WSSe (P-6m2), ordering with P-6m2 symmetry, 35% of pairs unlike by PBEsol (remark: doubtful: it includes the strain energy of another functional's geometry) => total energy minus that of the P-6m2 configuration in which 30% of pairs are unlike -1.353 meV atom⁻¹